DFT results

r2SCAN+rVV10 predicts that TiGePo [I4/mmm] has an E_f of -0.4 eV per atom.

an independent-particle absorption spectrum (r2SCAN+rVV10, shifted to HSE06's gap) gives NaGe2N3 [Cmc21] a birefringence value (Δn) at λ = 589 nm of 0.055, an optical constant n at 589 nm of 2.14 and a theoretical absorption onset offset E_onset − Eg of 0.18 eV.

hybrid DFT (HSE06) gives AlGeTe3 [R-3] a theoretical minimum direct band gap of 1.83 eV.

r2SCAN+rVV10 predicts that PtBr2F2 [Cmmm] has a magnetization M of 0.0 Bohr magnetons per atom.

DFT-PBEsol predicts that LiWO3 [R3c] has a theoretical bandgap of 0.0 eV.

DFT (r2SCAN) gives Lu2O3 [R-3c] a bulk modulus of 165 GPa. In experiments on Lu2O3 (Ia-3), the bulk modulus is 139 GPa (293 K).

the Bethe-Salpeter equation (on r2SCAN's bands) predicts that SrHgO2 [R-3m] has a BSE binding energy of the lowest singlet exciton of 1.161 eV and an E(S1) − E(T1) of 442.1 meV.

DFT (r2SCAN) predicts that elpasolite ScNaK2F6 has a ρ_calc of 2.88 g/cm³, a signed distance to the hull of all other phases (positive above) of -27 meV atom⁻¹ and a cohesion energy of 4.79 eV per atom.

r2SCAN+rVV10 gives Cd3Ba4Li2P6 [Cmcm] an E_f of -1.0 eV per atom.

r2SCAN+rVV10 predicts that Si2TeO7 [P-1] has a strongest IR peak position (770–1250 cm⁻¹) of 912 cm^-1, an IR intensity ratio I_max(770–1250 cm⁻¹)/I_total(full spectrum) of 24 %, a band strength A of the most intense infrared absorption within 770–1250 cm⁻¹ of 1986 km/mol per formula unit and a total IR intensity per unit volume between 770 and 1250 cm⁻¹ of 47.86 km/mol per Å³.

r2SCAN+D4 gives Cu2ZrCl6 [P-1] a ρ_calc of 3.50 g/cm³ and a signed distance to the hull of all other phases (positive above) of 11 meV atom⁻¹.

r2SCAN+rVV10 predicts that CaInSe2 [P4/nmm] has an E_f of -1.4 eV per atom.